[HLE17] tetragonal TiFeCoSi (P4222, tetragonal) (remark: doubtful): electronic density of states near the Fermi level (within about 0.4 eV) = 0.522 states/eV per atom, degree of spin polarisation around EF = 21.94 %, largest single-site spin moment (m_max) = 1.342 μB
[r²SCAN] orthorhombic Ti5P6 (Cmmm, orthorhombic): average volume per atom = 15.9 Å3/atom
[r²SCAN] tetragonal BaMnNiAs2 (I-4m2, tetragonal), parallel spin alignment: magnetic moment = 0.60 Bohr magnetons per atom
[PET-MAD-S 1.6 (machine-learned potential)] c-hafnium(IV) nitride, biaxially strained by -3% in the (110) plane: E_strain = 21.18 meV atom⁻¹, mean in-plane stress σ∥ (positive = tensile) = -10.53 GPa